Simulation summary

Within optB88-vdW, S2 Sn1 Zn1 (P63mc) (remark: without LO-TO splitting) is found to have a maximum zone-center phonon frequency (no LO-TO splitting) of 343 cm⁻¹.